Compound  Symmetry  System  Method  Remark  Step-step interaction coefficient A (energy per unit length A/w², terrace width w) [meV Å]
Ir  Fm-3m  step along [1-12] on the (110) surface, unreconstructed, one layer high  PBEsol  not checked against measurements; not converged with the slab's thickness or the k-mesh; not resolved from the numerical error  489
Cu  Fm-3m  step along [1-12] on the (110) surface, unreconstructed, one layer high  r²SCAN+rVV10 on rescaled PBEsol geometries  not checked against measurements; not resolved from the numerical error  -22
hexagonal cobalt (Co)  P6_3/mmc, no. 194  step edge parallel to [0001] between (10-10) terraces, 1 ML high, unreconstructed  RPBE on rescaled PBEsol geometries  not checked against measurements; not resolved from the numerical error  22
tungsten disilicide (WSi2)  -  step edge parallel to [1-10] between (110) terraces, C11b structure, unreconstructed, one layer high  PBEsol  not checked against measurements; not converged with the slab's thickness or the k-mesh; the unreconstructed terrace may be unstable against steps; not resolved from the numerical error  -625